[HSE] In₄CdAs₄Se in R3m, #160, (11-20) surface, 8.6 Å thick film: ionization potential = 5.43 eV
[HSEsol] Ge3N4, (0001) film, about 8 Å thick, with Sb for the outermost N: ionization potential = 5.72 eV
[DFT-LDA] AgBSe₂, (110)-oriented slab, thickness ≈ 8 Å, indices referred to the ordered cell: ionization potential = 5.44 eV
[DFT-LDA] SnCdK₂S₄ in I-4, #82, (1 0 0) surface, 10.9 Å thick film: ionization potential = 5.56 eV
[rVV10] Th2S2SeH2 in R-3m, sheet, 3 layers: ionization potential = 7.21 eV
[HSE12s] Sr₃SiO in Pnma, #62, (0 0 1) surface, 10.6 Å thick film: ionization potential = 1.96 eV
[r²SCAN] Al₂GaIn₃N₆ in C2, #5, (1 0 0) surface, 5.0 Å thick film: ionization potential = 5.16 eV
[mBEEF] K2CdSbH in P21/m, (010) surface, 4.8 Å film: ionization potential = 3.27 eV